DFT results

At the r2SCAN+rVV10 level, tetragonal Ag16Al7Ga8InTe32 in I-4, no. 82 shows a density of 5.68 g/cm³, an energy above competing phases of 0 meV/atom and a cohesive energy of 3.20 eV/atom.

At the r²SCAN level, tetragonal Mg2OSe in I-42d, no. 122 shows a density of 3.39 g/cm³, an energy above competing phases of 176 meV/atom and a cohesive energy of 4.24 eV/atom.